Simulation summary

Task: estimate the r²SCAN result for monoclinic AsIrSn in P21/c.
Answer: average QTAIM charge of Ir -0.76 e, average QTAIM charge of Sn 0.75 e and average QTAIM charge of As 0.01 e

Task: estimate the r²SCAN result for hexagonal MgNi3Si2 in P63/mmc.
Answer: average QTAIM charge of Mg 1.64 e, average QTAIM charge of Ni -0.71 e and average QTAIM charge of Si 0.25 e

Q: What does r²SCAN give for RhPtGe2 in Pmn21?
A: The average QTAIM charge of Rh is -0.36 e, the average QTAIM charge of Pt is -0.72 e and the average QTAIM charge of Ge is 0.54 e.

Q: What does r2SCAN+U give for Na3MnCr3O8 in R-3m?
A: The average QTAIM charge of Na is 0.87 e, the average QTAIM charge of Mn is 1.95 e, the average QTAIM charge of Cr is 1.84 e and the average QTAIM charge of O is -1.26 e.

Task: estimate the r2SCAN+rVV10 result for rhombohedral Br2SiY2 in R-3m.
Answer: average QTAIM charge of Y 1.81 e, average QTAIM charge of Si -2.10 e and average QTAIM charge of Br -0.76 e

Q: What does r2SCAN+rVV10 give for orthorhombic samarium tritelluride in Cmcm?
A: The average QTAIM charge of Sm is 1.70 e and the average QTAIM charge of Te is -0.57 e.

Q: What does r2SCAN+rVV10 give for monoclinic Ge2Se6Sn in C2/c?
A: The average QTAIM charge of Sn is 1.25 e, the average QTAIM charge of Ge is 1.02 e and the average QTAIM charge of Se is -0.55 e.

Task: estimate the r²SCAN result for hexagonal RuScY in P-62m.
Answer: average QTAIM charge of Y 1.47 e, average QTAIM charge of Sc 1.29 e and average QTAIM charge of Ru -2.76 e

Q: What does r²SCAN give for rock-salt barium oxide?
A: The average QTAIM charge of Ba is 1.48 e and the average QTAIM charge of O is -1.48 e.

Q: What does r²SCAN give for In5Te in Cmmm?
A: The average QTAIM charge of In is 0.15 e and the average QTAIM charge of Te is -0.75 e.

Q: What does r2SCAN+rVV10 give for Tl6MnNbS8 in P-43m?
A: The average QTAIM charge of Tl is 0.61 e, the average QTAIM charge of Mn is 1.18 e, the average QTAIM charge of Nb is 1.89 e and the average QTAIM charge of S is -0.84 e.

Q: What does r²SCAN give for tetragonal PdPtTaTi in P4mm?
A: The average QTAIM charge of Ti is 1.39 e, the average QTAIM charge of Ta is 0.60 e, the average QTAIM charge of Pd is -0.78 e and the average QTAIM charge of Pt is -1.22 e.

Q: What does r²SCAN give for orthorhombic Ge3RhY2 in Pmm2?
A: The average QTAIM charge of Y is 1.74 e, the average QTAIM charge of Rh is -1.24 e and the average QTAIM charge of Ge is -0.75 e.

Task: estimate the r²SCAN result for tetragonal manganese aluminum in P4/nmm.
Answer: average QTAIM charge of Mn -0.36 e and average QTAIM charge of Al 0.36 e

Task: estimate the r²SCAN result for orthorhombic Sc3Zr in Imm2.
Answer: average QTAIM charge of Sc 0.83 e and average QTAIM charge of Zr -2.49 e

Task: estimate the r²SCAN result for tetragonal Ba2In3Pt4Sb in P-4m2.
Answer: average QTAIM charge of Ba 1.33 e, average QTAIM charge of Pt -1.15 e, average QTAIM charge of In 0.57 e and average QTAIM charge of Sb 0.22 e

Q: What does r²SCAN give for FeRh5Ga4 in P4/mmm?
A: The average QTAIM charge of Fe is 0.71 e, the average QTAIM charge of Rh is -0.67 e and the average QTAIM charge of Ga is 0.66 e.

Task: estimate the r²SCAN result for Mg5Au in Cmcm.
Answer: average QTAIM charge of Mg 0.71 e and average QTAIM charge of Au -3.53 e

Task: estimate the r2SCAN+rVV10 result for monoclinic ClCuF4 in P2/c.
Answer: average QTAIM charge of Cu 1.69 e, average QTAIM charge of Cl 0.51 e and average QTAIM charge of F -0.55 e

Q: What does r2SCAN+U give for monoclinic YCr4Cm3O12 in Pm?
A: The average QTAIM charge of Y is 2.24 e, the average QTAIM charge of Cr is 1.85 e, the average Bader charge of Cm is 2.11 e and the average QTAIM charge of O is -1.33 e.

Task: estimate the r²SCAN result for rhombohedral LaO8S2Tl in R-3m.
Answer: average QTAIM charge of Tl 0.90 e, average QTAIM charge of La 2.33 e, average QTAIM charge of S 4.07 e and average QTAIM charge of O -1.42 e

Q: What does r²SCAN give for europium-intercalated graphite (C6Eu)?
A: The average QTAIM charge of Eu is 1.17 e and the average QTAIM charge of C is -0.19 e.

Q: What does r²SCAN give for monoclinic CrRu5 in Cm?
A: The average QTAIM charge of Cr is 0.80 e and the average QTAIM charge of Ru is -0.16 e.

Q: What does r²SCAN give for tetragonal Cr2FeMnN in P4/mmm?
A: The average QTAIM charge of Cr is 0.67 e, the average QTAIM charge of Mn is 0.11 e, the average QTAIM charge of Fe is 0.22 e and the average QTAIM charge of N is -1.66 e.